DFT results

the gas-phase ligand exchange IrCl3 + SiH3N(CH3)2 → Ir(N(CH3)2)Cl2 + SiH3Cl | ωB97X-D3(BJ) | Ir-N distance (new bond in the first product): 1.78 Å | Ir-N Mayer bond order (new bond in the first product): 1.46 | Hirshfeld charge on the Ir in the first product: 0.15 e | Si-Cl distance (new bond in the second product): 2.05 Å | Si-Cl Mayer bond order (new bond in the second product): 1.13 | Hirshfeld charge on the Si in the second product: 0.34 e